SrCaSi4 (space group I-4m2), (100) surface, 8.6 Å film
functional: r²SCAN
work function: 3.2 eV

PdRh2Ti3(110) surface (space group P4/mmm), 8.2 Å thick layer
functional: MS1
work function: 4.2 eV

CN4Sc5(110) surface (space group I4/m), 10.1 Å thick layer
functional: HSE
remark: doubtful
work function: 4.0 eV

SSc(11-20) surface (space group P63/mmc), 3.6 Å thick layer
functional: LDA
work function: 4.1 eV

Ti5VRh6 (space group Immm), (001) surface, 12.1 Å film
functional: r²SCAN
work function: 4.3 eV

AsGaMg(001) surface (space group C2), 7.5 Å thick layer
functional: GGA-PBEsol
work function: 3.3 eV

AlCo2U2(100) surface (space group P4/mbm), 14.0 Å thick layer
functional: GGA-PBEsol
work function: 3.1 eV

AuBi2Sr(100) surface (space group P4/nmm), 9.5 Å thick layer
functional: HSE
work function: 3.6 eV

AuCa2Pd(110) surface (space group Fm-3m), 7.5 Å thick layer
functional: r²SCAN+SOC
work function: 3.0 eV

NbNiTe5 (space group Cmcm), nanosheet, 1-layer
functional: rVV10
work function: 4.9 eV

ordered Ta0.5Nb0.5W3(010) surface (space group Imm2), 6.7 Å thick layer
functional: HSE
work function: 4.9 eV

MgRhZr(001) surface (space group Pnma), 16.3 Å thick layer
functional: r²SCAN
work function: 3.5 eV

Sc3Cu3SiGe2 (space group P-62m), (10-10) surface, 22.2 Å film
functional: LDA
work function: 3.3 eV

Ru2V3W(010) surface (space group Cmmm), 12.7 Å thick layer
functional: HSEsol
work function: 5.0 eV

As2Mg2Y(11-20) surface (space group P-3m1), 10.7 Å thick layer
functional: r²SCAN+D3(BJ)+SOC
work function: 3.3 eV

Co2NiRu(11-20) surface (space group R3m), 3.8 Å thick layer
functional: r²SCAN
remark: doubtful
work function: 4.2 eV

AgCuLa2, (110) slab, approximately 8 Å thick
functional: r²SCAN
work function: 3.0 eV

Co5MoTi6(010) surface (space group Cmmm), 6.3 Å thick layer
functional: vdW-DF-C09
work function: 3.9 eV

GePtRh(110) surface (space group F-43m), 8.1 Å thick layer
functional: HSE
work function: 5.0 eV

InSnSr2(110) surface (space group Fm-3m), 5.6 Å thick layer
functional: vdW-DF-cx
work function: 2.9 eV

IrRhZnSn (space group F-43m), (110) surface, 8.8 Å film
functional: TM
work function: 4.9 eV

V2CrMn (space group Fm-3m), (110) surface, 6.1 Å film
functional: HISS
work function: 4.9 eV

CoNi5(11-20) surface (space group P-6m2), 3.7 Å thick layer
functional: HSE
remark: doubtful: the run may have ended in a false, metastable or unconverged electronic or spin state
work function: 4.3 eV

RhSb(001) surface (space group Pnma), 9.5 Å thick layer
functional: r²SCAN
work function: 4.7 eV